Simulation summary

LaYO3 [P-3m1], at 2.5 GPa
functional: DFT-r2SCAN
remark: without LO-TO splitting
ω_max(Γ): 558 cm⁻¹